{"formula": "cyclo[C(CC)CCCHCHCH] surface species on ruthenium (10-15)", "xc": "r2SCAN+rVV10//rev-vdW-DF2", "remark": "the same calculation in rev-vdW-DF2 missed its lab check", "formation energy relative to CH4(g) and H2(g) [eV]": 8.68}